Calculated properties

With HSE06 hybrid DFT, we obtain for the Cl_{N}× defect in monoclinic Sr₂N₂Cl (space group #15) (30-atom cell) a density of states within about 0.4 eV of the Fermi level of 0.118 states/eV per atom.